Calculated properties

Task: estimate the r2SCAN meta-GGA result for TiNiPt2AlGa (Pmm2) (2 + 2 superlattice).
Answer: electronic DOS in a window of about ±0.4 eV centered on the Fermi energy 0.636 states/eV per atom